Computed values

compound  case  theory  remark  result
F/H-terminated GaN(10-10) (one F per surface Ga, one H per surface N)  etch step *NH + HI(g) → I (on 1 Ga) + *NH-H (HI splitting its H-I bond), 0.99 nm² cell  r2SCAN+rVV10  charges from the smooth valence density  net atomic charge of the reacting Ga in the TS from Bader analysis 1.72 e; net atomic charge of the reacting N in the TS from Bader analysis -1.54 e; net atomic charge of the reacting I in the TS from Bader analysis -0.36 e; net atomic charge of the reacting H in the TS from Bader analysis 0.33 e
hydroxylated β-Ga2O3(010), with 5.8 terminal OH and 5.8 bridging OH per nm²  reaction O-SnMe(NMe2)2* + H2O → O-SnMe(NMe2)(OH)* + HNMe2 (co-reactant's ligand exchange; following O-H* + SnMe(NMe2)3 → O-SnMe(NMe2)2* + HNMe2; the grafted Sn is bonded to one O and one OH of the surface), 1.37 nm² cell  r2SCAN+rVV10  -  QTAIM (Bader) charge of the reacting Ga atom at the transition state 1.98 e; QTAIM (Bader) charge of the reacting Sn atom at the transition state 2.19 e; QTAIM (Bader) charge of the reacting N atom at the transition state -1.24 e